| crystal | space group | case | functional | result |
|---|---|---|---|---|
| ScGaO₃ (scandium gallium oxide) | #161 | - | GGA-PBEsol | min. optical phonon freq. at Γ (imag. as negative) 170.1 cm^-1; mean clamped-ion dielectric constant 4.671; zero-frequency electronic refractive index (directional average) 2.161; optical anisotropy Δn (ne − no) -0.052 |
| In2Te5 | I4/m | - | r²SCAN | min. optical phonon freq. at Γ (imag. as negative) 46.52 cm^-1 |
| ordered Cd₀.₅Zn₀.₅O | #160 | ε_biax = -0.5% in the (11-20) plane | SevenNet-l3i5+D3(BJ) (machine-learned potential) | min. optical phonon freq. at Γ (imag. as negative) 59.10 cm^-1 |
| Co-Cu-Al compound CoCu₃Al₅ | #10 | - | SevenNet-0 (machine-learned potential) | min. optical phonon freq. at Γ (imag. as negative) -101.1 cm^-1 |
| NaCsHI | #99 | - | SevenNet-l3i5+D3(BJ) (machine-learned potential) | min. optical phonon freq. at Γ (imag. as negative) 30.26 cm^-1 |
| Mo₂W₂S₇Se | #156 | - | GFN1-xTB (tight binding) | min. optical phonon freq. at Γ (imag. as negative) 14.52 cm^-1 |
| VNbC₂ (vanadium niobium carbide) | #187 | ε_biax = -1% in the (0001) plane | GGA-PBEsol | min. optical phonon freq. at Γ (imag. as negative) 209.8 cm^-1 |
| ZrPdSn | F-43m | -0.75% biaxial strain in the (111) plane | MACE-MPA-0 (machine-learned potential) | min. optical phonon freq. at Γ (imag. as negative) 167.8 cm^-1 |
| cubic perovskite caesium cadmium fluoride | #221 | uniaxial [110] strain of +1% | GGA-PBEsol | min. optical phonon freq. at Γ (imag. as negative) 73.91 cm^-1 |
| HfMoN2 | P-6m2 | -3% biaxial strain in the (0001) plane | PET-OMAD-S (machine-learned potential) | min. optical phonon freq. at Γ (imag. as negative) 79.85 cm^-1 |
| anti-CdCl2-type dicesium oxide | - | ε_biax = +2% in the (0001) plane | GGA-PBEsol | min. optical phonon freq. at Γ (imag. as negative) 51.37 cm^-1; mean clamped-ion dielectric constant 4.562; zero-frequency electronic refractive index (directional average) 2.136 |
| ordered Zr₀.₅Hf₀.₅O₂ | #115 | +3.6% strain along [110], no Poisson relaxation | GGA-PBE | min. optical phonon freq. at Γ (imag. as negative) -65.67 cm^-1; mean clamped-ion dielectric constant 5.283 |
| Ti-Ru-Cu compound Ti₂RuCu | #99 | - | GGA-PBEsol | min. optical phonon freq. at Γ (imag. as negative) 152.2 cm^-1 |
| anti-Ruddlesden–Popper Ca4As2O | I4/mmm | - | PET-OMAD-S (machine-learned potential) | min. optical phonon freq. at Γ (imag. as negative) 103.5 cm^-1 |
| ZnOsAs2 | R3m | - | MACE-MPA-0 (machine-learned potential) | min. optical phonon freq. at Γ (imag. as negative) 46.31 cm^-1 |
| ordered Ga₀.₅Al₀.₅Bi | #115 | - | GGA-PBE | min. optical phonon freq. at Γ (imag. as negative) 34.67 cm^-1 |